First-principles data

compound; symmetry; case; method; remark; energy of substitution [eV]
SrCa5Se6; C2/m; Cl substituting for Se (site 1 of 2), 1 in 18; HSE; doubtful: it includes the strain energy of another functional's geometry; 1.03
half-Heusler LuPtSb; -; Pb(Sb) defect, 1 in every 8 substituted; GGA-PBEsol; -; 1.02
Sn₇Ge₄Si₃; #8; Al(Ge) defect (next to 3 Ge and 1 Sn), 1 in every 12 substituted; GGA-PBEsol; -; 0.00
LiSb₃O₈; #14; Mg(Li) defect, 1 in every 4 substituted; r2SCAN+D3(BJ)-ATM; -; -1.35